Compound; Symmetry; Functional; Remark; Elastic Debye temperature [K]
GeTiO4; Cmmm; r2SCAN; -; 783.0
BaIrPdO6; P312; PBEsol; -; 306.5
TaIr; Pnma; PBEsol; -; 295.1
Mg2ScNbO6; R3; PBEsol; -; 659.8
TaRuGe; P-6m2; HSE06; -; 375.7
La2Tl2SSe3; P3m1; PBEsol; -; 181.3
AgSbTe2; R-3m; PBEsol; -; 189.8
ScAlN2; P2/m; r2SCAN; -; 970.6
MgSeO4; I-4; PET-OMAD-S (machine-learned potential); -; 236.4
BaCa2Bi2; P-3m1; PBEsol; -; 169.5
LiCdPSe4; I-4; optB88-vdW; -; 168.8
In2AlNAs2; P3m1; PBEsol; -; 278.6
SrGeN2; I-42d; PBEsol; -; 444.0
SrZrP2O8; P-3m1; PBEsol; -; 472.4
MgZr2O5; Cmcm; SevenNet-0+D3(BJ) (machine-learned potential); -; 491.0
Sc2In3N5; Imm2; PBEsol; -; 394.8
La3P2Se; Immm; PBEsol; -; 309.7
RbKBi2F8; C2/m; PBEsol; -; 258.5
Li2SrSe2; P-3m1; PBEsol; -; 311.2
Sc2AlInO6; P21/c; SevenNet-0+D3(BJ) (machine-learned potential); -; 608.3
Cs2MgSiS4; I-42m; PBEsol; -; 205.4
Ga2CO; I-42d; PBEsol; -; 525.5
Li2BrClF8; P-4; PET-MAD-S 1.6 (machine-learned potential); doubtful: it relaxed to a cell whose proportions differ from the given one's by over 8%; 247.5
Cd7ZnTe8; P3m1; PBEsol; -; 163.1